First-principles data

According to PBEsol, W self-diffusion along the Σ19 (116)[1-10] symmetric tilt grain boundary in bcc W (remark: the same calculation in r2SCAN missed its lab check) has a migration barrier of the W vacancy (along [1-10]) of 1.04 eV, a migration barrier of the W vacancy (along [33-1]) of 1.18 eV and a migration barrier of the W self-interstitial (along [1-10]) of 1.27 eV.